First-principles data

| formula | space group | system | method | remark | result |
|---|---|---|---|---|---|
| diamond-cubic Ge | Fd-3m | Pd(Ge) center, most favourable atomic arrangement for each defect charge | DD-r2SCAN | the spin is unsure | defect relaxation volume for q = 0 -1.4 Å^3; minimum dE_f/dε over defect orientations for biaxial tensile strain in the (001) plane, charge state 0 -61 meV/%; (dE_f/dε_∥)_max over orientations, (001) biaxial strain, tension positive, q = 0 147 meV/%; strain derivative of the defect formation energy for uniaxial stress along [110] (tensile strain positive), charge state 0, minimum over defect orientations -30 meV/%; strain derivative of the defect formation energy for uniaxial stress along [110] (tensile strain positive), charge state 0, maximum over defect orientations 72 meV/% |
| alpha-Al2O3 | - | Ga(Al)–C(Al) pair, most favourable atomic arrangement for each defect charge | r2SCAN | not checked against measurements | Ω_rel for q = +2 with EF at the valence-band maximum 6.2 Å^3; relaxation volume in charge state +2 with the Fermi level at the conduction band minimum 22.1 Å^3 |